Calculated properties

With MACE-MPA-0 (machine-learned potential), we obtain for BaCaSr2Zr4O12 (Imm2) (remark: doubtful: the cell and its end members may not have kept one structure) a mixing enthalpy with respect to Amm2 BaSrZr2O6 and Amm2 CaSrZr2O6 of 3.694 meV/atom.